First-principles data

At the r2SCAN+rVV10 with PBEsol's Born charges and ε∞ level, BaTiO3 with the perovskite structure ((001) epilayer, biaxial strain -2%, SG P4mm, pseudocubic a ≤ b, single domain, T = 0 K, const. strain) (remark: this method missed its lab check; the cell is polar, so this may be a frozen ferroelectric's response) shows a mean static permittivity of 214, a static permittivity normal to the film of 21.2, a static permittivity along a of 310, a static permittivity along b of 310 and a static permittivity along c of 21.2.

At the r2SCAN level, monoclinic (P21/c) ZrO2 with La on 6.25% of the cation sites and H on 3.12% of the anion sites (stress-free, one quasi-random Zr30La2O62H2 cell) shows a mean static permittivity (at fixed strain) of 20.9, a lowest principal static permittivity (at fixed strain) of 17.3, a middle principal static permittivity (at fixed strain) of 21.9 and a highest principal static permittivity (at fixed strain) of 23.3.